[r²SCAN on HSE06 geometries] bixbyite indium oxide (space group Ia-3), vacant O site (Va_O), charge +1, spin 1/2, about C1 symmetry, nucleus: In with 6 O at 2.12 to 2.23 Å, 6.75 Å from the atom with the most spin (remark: probably depends on the cell's size; the isotropic part lacks core polarization): isotropic ¹¹⁵In hyperfine coupling a = 159 MHz, axial ¹¹⁵In hyperfine coupling b (A∥ = a + 2b) = 0.99 MHz
[PBEsol on HSE06 geometries] IGZO (space group P2/m), oxygen–zinc divacancy (Va_O–Va_Zn), Ga and Zn ordered in rows, charge +1, spin 1/2, on the O site with 2 Ga and 2 Zn at a mean 1.99 Å, about C1 symmetry, nucleus: In with 6 O at 2.13 to 2.23 Å, 2.22 Å from the atom with the most spin (remark: the isotropic part lacks core polarization): isotropic ¹¹⁵In hyperfine coupling a = -121 MHz, axial ¹¹⁵In hyperfine coupling b (A∥ = a + 2b) = 0.87 MHz